Computed values

[r2SCAN] NaEuGeO4 [Pnma]: hole effective mass along the b axis = 1.2 m_0, hole effective mass along the c axis = 4.8 m_0, a-axis hole effective mass = 14 m_0
[r2SCAN] TaPd6Ga [P4/mmm]: EFG Vzz (Ta) = 1.41 ×10²¹ V/m², asymmetry parameter of the electric field gradient at Ta = 0.00, modulus of the tantalum nuclear quadrupole coupling e²Qq/h = 108 MHz, highest nuclear quadrupole resonance frequency of tantalum = 23.1 MHz, EFG Vzz (Ga) = 0.43 ×10²¹ V/m², asymmetry parameter of the electric field gradient at Ga = 0.00
[r2SCAN] Mg3Pt2AuGa3 [P-62m]: density of states at the Fermi energy including spin-orbit interaction = 0.33 per eV per atom
[r2SCAN+U+rVV10] TlBiVBr6 [P-31c]: energy offset ΔE to the next same-spin valence band = 0.00 eV
[r2SCAN] YbRh3B2 [P6/mmm]: shear modulus = 113 GPa, Young's modulus of elasticity = 288 GPa, Poisson ratio = 0.28, ρ_calc = 10.7 g/cm3, bulk modulus B = 215 GPa, A^U = 0.04
[r2SCAN+rVV10 shifted to the HSE06 gap] Ga2Po5 [I4/m]: long-wavelength refractive index = 4.19, high-frequency dielectric constant ε∞ = 17.6, real refractive index (589 nm) = 5.59, optical anisotropy Δn in the long-wavelength limit = 0.879, Δn(589 nm) = 1.436, energy at which direct absorption first reaches 1 per micrometre = 1.05 eV
[r2SCAN+U shifted to the HSE06 gap] CaCr2O(PO4)2 [Pnma]: energy at which direct absorption first reaches 1 per micrometre = 4.24 eV, calculated onset–gap separation (E_onset − E_gap) = 0.44 eV, energy at which direct absorption first reaches 10 per micrometre = 5.34 eV, linear absorption coefficient (direct transitions, 589 nm) = 0.00 per μm, ideal solar cell efficiency η (thickness L = 0.5 μm, direct absorption) = 0.1 %
[r2SCAN] Pd6Pt5Sn [Cmmm]: average Bader charge of Pd = 0.02 e, average Bader charge of Pt = -0.24 e, average Bader charge of Sn = 1.08 e